Computed values

Compound	Symmetry	Theory	Remark	ΔE relative to the CuPt-type structure [meV atom⁻¹]
titanium monoaluminide	P-6m2	GGA-PBEsol	doubtful: it includes the strain energy of another functional's geometry	-62.10
NiCu	Cmmm	GGA-PBE	doubtful: it includes the strain energy of another functional's geometry	50.50
RuRh	Pm-3m	SCAN	doubtful	436.8
TaCu	P4/nmm	MS2	doubtful: it includes the strain energy of another functional's geometry	-140.3
TiIn	P-6m2	DFT-LDA	doubtful: it includes the strain energy of another functional's geometry	-7.36